Simulation summary

HSE06 (partly with r2SCAN force constants) + T-matrix and Boltzmann transport predicts that the $\mathrm{Ca_{Zn}}$ defect in ZnInGaO$_{4}$ (IGZO) in R3m (ordered model, charge q = 0, n$_{def}$ = 1×10²⁰ cm⁻³) (remark: the same calculation in r2SCAN missed its lab check; the real, disordered material conducts heat much less well) has a κ$_{L}$ ∥ c at 300 K of 16.4 W/m·K. HSE06 (partly with r2SCAN force constants) + T-matrix and Boltzmann transport gives the $\mathrm{Ni_{i}}$ defect in zinc-blende carborundum (charge state +1, 1 unpaired electron, free-carrier scattering neglected) (remark: the same calculation in r2SCAN missed its lab check on dopants that give free carriers; the defect's scattering is probably a little low; leaves out scattering by the defect's spin or reorientation; may not be converged in the phonon mesh; rough, as it's largely extrapolated to long waves) a κ$_{ph}$ (T = 300 K, n$_{def}$ = 1 × 10²¹ cm⁻³) of 74.0 W/m·K.